Computed values

Within B3LYP-D4/C-PCM, the fourth transition state in the aqueous cleavage of the Si-N bond of Si(NH2)2F-NHSiH3 (a cluster model of silicon nitride) by H3PO4 (4 further explicit waters, etchant at 1 mol/L, associative path; at this point: H transfer) is found to have a Si–N_LG distance (LG: leaving group) of 1.771 Å and an unsigned wavenumber of the imaginary mode of 768 cm⁻¹.
the fifth transition state in the aqueous cleavage of the Si-N bond of Si(NH2)2(OH)-NHSiH3 (a cluster model of silicon nitride) by F⁻ with NH4⁺ (3 further explicit waters, etchant at 1 mol/L, its parts already together, associative path; at this point: Si-N breaks) was studied in B3LYP-D4/C-PCM, where its Si–N_LG distance (LG: leaving group) equals 2.459 Å and its unsigned wavenumber of the imaginary mode equals 161 cm⁻¹.